Computed values

With ωB97M-V//r2SCAN+rVV10, we obtain for the etch step (*O)2SiF2 + HF(g) → (*O)SiF3 + *OH (HF breaking the Si-O back bond; once the site has reacted with 1 HF) on amorphous SiO2 with 4.1 OH per nm² (at a site where one Si atom starts bonded to F at 1.57, F at 1.58, O at 1.59, O at 1.61 Å, 1.45 nm² cell) (remark: not checked against measurements; one patch of a glass that a learned potential made; one site of one small amorphous model; the surface is metastable, as it has a lower form) a binding energy of the reactant on the surface before reaction (negative if bound) of -0.60 eV and a reaction energy with the separated reactants as the zero of energy of -0.62 eV.
With RPBE//r2SCAN+rVV10, we obtain for the reaction SiHCl3(g) → SiHCl2* + Cl* (dissociative adsorption) at the two atoms of one dimer (bare Si and bare Si) on otherwise Cl-passivated Si(001)-2×1 surface (2.36 nm² cell) (remark: not checked against measurements) a pre-reaction adsorption energy, negative when bound of 0.23 eV and a reaction energy with the separated reactants as the zero of energy, to the product of -0.93 eV.
Calculations on the reaction SiCl4(g) → SiCl3* + Cl* (dissociative adsorption) at neighbouring atoms of two dimers in one row (bare Ge and bare Ge) on otherwise H-passivated Si(001)-2×1 surface (2.36 nm² cell) with RPBE//r2SCAN+rVV10 (remark: not checked against measurements) yield a pre-reaction adsorption energy, negative when bound of 0.22 eV and a reaction energy with the separated reactants as the zero of energy, to the product of -1.10 eV.